Compound; Case; Method; Remark; Equilibrium charge state with EF = E_VBM of Si0.75Ge0.25 [e]; Most stable defect charge when the Fermi energy is at the bottom of the Si0.75Ge0.25 conduction band [e]
near-interface V_O–F complex for SiO2 on Si0.75Ge0.25(001) pseudomorphically strained to Si; 0.3 Å into the Si0.75Ge0.25 from interface 1; DFT-HSE06; "one site in one model; shallow levels aren't counted"; 1; -1
Si vacancy near the interface in a HfO2/SiO2/Si0.75Ge0.25(001) stack, Si0.75Ge0.25 strained to Si; 7.3 Å into the Si0.75Ge0.25 from interface 1, the upper (001) face of Si0.75Ge0.25 against SiO2, at a site bonded to 2 Ge + 2 Si; DFT-r2SCAN; "one site in one model; shallow levels aren't counted"; 0.00; -2